First-principles data

## lithium niobite (LiNbO₂), substitutional Cd on the Nb site, 1 in 8
r2SCAN results
substitution energy: 6.2 eV

## TlMoOCl₄ [C2], 2D sheet, 1 layer
rVV10 results
ionization energy: 6.3 eV

## Mg2SnSiAs4 [I-4]
r2SCAN results
volume: 25 Å³/atom

## (1 0 0)-oriented CoMgGe surface [P4/nmm], 5.8 Å film
r2SCAN results
computed band gap: 0.0 eV

## V-phase AlSc₂Si₂, neutral B interstitial, 30-atom cell, from the pure elements
AM05 results
remark: doubtful: it includes the strain energy of another functional's geometry
defect formation energy: 0.9 eV

## Na₂RbCs₃As₂ [P3m1]
r2SCAN+D3(BJ) results
remark: doubtful: it includes the strain energy of another functional's geometry
energy of mixing from Rb2NaAs and Cs2NaAs in the P63/mmc structure: 2.602 meV/atom

## NiMgSi [P4/nmm], substitutional Au on the Ni site, 1 in 8
MS-PBEl results
remark: doubtful: it includes the strain energy of another functional's geometry
substitution energy: 0.7 eV

## Zn₃Cd₂SSe₄ [C2]
DD-PBE0 results
computed widest gap near the Fermi level: 2.120 eV
computed gap between filled and empty levels: 2.120 eV

## Cu₆AgAlCo₆ [Pm]
EAM (force field) results
shear modulus (Hill average): 35.77 GPa
Young's modulus (Hill average): 97.80 GPa
highest zone-centre vibration of the computed cell: 373.4 cm⁻¹
energy of mixing from Co3AgCu3 and Co3AlCu3 in the R3m structure: 0.137 meV/atom
Poisson's ratio (Hill average): 0.367
longitudinal speed of sound in a polycrystal: 4.519 km/s

## CdMgSi₂P₄ [I4̄], substitutional Ge on the Si site (site 1 of 2), 1 in 8
r2SCAN results
lattice constant a: 5.706 Å
lattice constant c: 10.39 Å
mean distance from the doped site to its 4 nearest neighbours: 2.327 Å
change in volume per atom: 0.698 %

## (101̄0)-oriented MoVP₂ surface [P3̄m1], 5.4 Å film
vdW-DF3-opt1 results
computed band gap: 0.0 eV

## NbHf₄C₅ [I4/m], substitutional Mo on the Nb site, 1 in 4
r2SCAN results
density of states within about 0.4 eV of the Fermi level: 0.226 states/eV per atom

## MnAg₂F₆ [C2/m], substitutional O on the F site (site 2 of 2), 5.56% O
PBEsol+DMFT results
largest lasting moment of a d shell in the paramagnet: 2.979 μB
largest instantaneous moment of a d shell: 3.100 μB

## (1 0 0)-oriented FeCaPN surface [P4/nmm], 7.3 Å film
vdW-DF-cx results
remark: doubtful: it includes the strain energy of another functional's geometry
surface energy: 2.2 J/m2

## (0 1 0)-oriented GdO₂ surface [C2/m], 3.9 Å film
r2SCAN results
ionization energy: 4.8 eV

## (1 1 0)-oriented CoSnGe surface [F4̄3m], 6.2 Å film
MACE-MPA-0 (machine-learned potential) results
surface energy: 0.9 J/m2

## (0 0 1)-oriented AlTi₂O₅ surface [Cmcm], 9.7 Å film
LDA results
density of states within about 0.2 eV of the Fermi level: 0.505 states/eV per atom

## silicon diphosphide, substitutional Ge on the P site (site 2 of 4) in a sheet, 1 in 32
PBEsol results
electron affinity: 5.0 eV

## (0 1 0)-oriented Al₂InB₂As₅ surface [Cm], 3.8 Å film
PBEsol results
ionization energy: 5.4 eV

## CdPbSeTe [P1], neutral interstitial Te, 36-atom cell, from the pure elements
vdW-DF-C09 results
remark: doubtful: it includes the strain energy of another functional's geometry
defect formation energy: 0.4 eV

## Sn₃GeS₄Se₄ [Pm]
HSE06+D3 results
computed smallest direct gap: 1.337 eV

## rock-salt ZrC [Fm-3m], Rh substituting for Zr, 1 in 16
vdW-DF3-opt1 results
density of states within about 0.4 eV of the Fermi level: 0.265 states/eV per atom

## Chevrel-phase Mo₃S₄, substitutional Sb on the Mo site, 1 in 12
PBEsol results
substitution energy: 3.7 eV

## In₂ZnS₂Se₂ [P1], substitutional Cl on the S site (site 2 of 2), 1 in 10
r2SCAN results
substitution energy: 0.8 eV

## Co₃FeMg₂ [R3̄m], neutral vacant Fe site, 24-atom cell
HSE06 results
density of states within about 0.4 eV of the Fermi level: 0.347 states/eV per atom
spin polarisation near the Fermi level: -26.28 %
net spin moment of the cell: 30.6 μB
largest spin moment on one atom: 3.172 μB

## (1 1 0)-oriented GaCo₂Ir surface [F4̄3m], 4.1 Å film
vdW-DF results
net moment: 1.0 μB/atom

## GaIn₃K₄S₈ [P1]
r2SCAN results
hole mass (harmonic mean over directions): 1.131 m_e
energy of mixing from KInS2 and KGaS2 in the Pna21 structure: 2.069 meV/atom

## (1 1 0)-oriented Ti₃Te₄ surface [C2/m], 10.7 Å film
MACE-MPA-0 (machine-learned potential) results
surface energy: 0.5 J/m2

## zinc tin antimonide [I4̄2d], substitutional Nb on the Sn site, 1 in 8
MACE-MPA-0 (machine-learned potential) results
substitution energy: 1.5 eV

## Cd₃Mg₃S₄Te₂ [Cm], neutral vacant Te site (next to 3 Cd and 1 Mg), 36-atom cell, from the pure elements
HSE06 results
remark: doubtful: it includes the strain energy of another functional's geometry
defect formation energy: 1.9 eV

## Al₅Mn [P6̄2m]
r2SCAN+rVV10 results
computed band gap: 0.0 eV

## Bi₃La₄Te [I4/mmm]
r2SCAN results
density of states within about 0.4 eV of the Fermi level: 0.340 states/eV per atom